Q: What does HSE06 hybrid DFT give for rhombohedral PbBi3Fe3TiO12 (R3, No. 146)?
A: The computed band gap is 3.08 eV.

Q: What does SG4 give for tetragonal Ta3NbMo2 (I4/mmm, No. 139) ((001)-plane biaxial strain: +0.5%)?
A: The computed band gap is 0.00 eV.

Q: What does M06-HF give for monoclinic LaInTeSe (Pm, No. 6)?
A: The computed band gap is 4.58 eV.

Task: estimate the vdW-DF2 result for trigonal HfNiCuAl (P-3m1, No. 164).
Answer: computed band gap 0.00 eV